We ran PBE on AlGaO3 (space group No. 148) (biaxial ε_∥ = +1.6%, (0001) plane) and found that its strain-induced change in total energy is 7.091 meV per atom and its ⟨σ_∥⟩ (tension positive) is 7.382 GPa.

When SbGaPAs (space group No. 25) is calculated with PET-MAD-S 1.6 (machine-learned potential), the formation energy from the elements is 0.15 eV per atom.

When CuPt (space group No. 123) (external pressure of 6 GPa) is calculated with MEAM (force field) (remark: without LO-TO splitting), the top zone-centre optical mode is 207 1/cm.

When double perovskite Cs2AgInBr6 (space group Fm-3m) is calculated with PBE, the mean atomic volume is 35.6 Å^3/atom.

We ran optB88-vdW on Ge5S7Se3 (space group No. 156) and found that its density of states within about 0.4 eV of the Fermi energy is 0.153 states/eV per atom.

When VTaO5 (space group No. 11) (biaxial ε_∥ = -1.2%, (001) plane) is calculated with PBEsol, the strain-induced change in total energy is 3.068 meV per atom and the ⟨σ_∥⟩ (tension positive) is -3.224 GPa.

When GaAlAsBi (space group No. 160) (biaxial ε_∥ = -0.5%, (11-20) plane) is calculated with PBE, the mean atomic volume is 28.3 Å^3/atom.

When Au2Pb (space group Fd-3m) (+2% biaxial strain in the (001) plane) is calculated with EAM (force field), the strain-induced change in total energy is 4.534 meV per atom and the ⟨σ_∥⟩ (tension positive) is 1.687 GPa.

We ran PBEsol on Ti2SiGe (space group No. 51) (biaxial ε_∥ = +3%, (100) plane) and found that its mean atomic volume is 17.5 Å^3/atom.

We ran PBE+D3(BJ) on TaAsBr (space group No. 187) and found that its density of states within about 0.2 eV of the Fermi energy is 0.543 states/eV per atom.

When Cd2BeTe3 (space group No. 156) is calculated with PBEsol, the elastic tensor component C33 is 90.20 GPa, the elastic tensor component C44 is 15.29 GPa, the ν_VRH is 0.330, the longitudinal acoustic velocity (polycrystalline average) is 3.458 km s⁻¹, the polycrystalline shear wave velocity is 1.740 km s⁻¹ and the θ_D from elastic constants is 186.8 K.

We ran r²SCAN+D4 on purple plague (gold dialuminide) (using the AuGa2 cell parameters) and found that its density of states within about 0.2 eV of the Fermi energy is 0.298 states/eV per atom, its Fermi-surface average of v_F is 11.24 10⁵ m/s, its G_H is 43.77 GPa, its Hill-averaged Young's modulus is 114.5 GPa, its elastic tensor component C11 is 140.3 GPa and its elastic tensor component C12 is 79.30 GPa.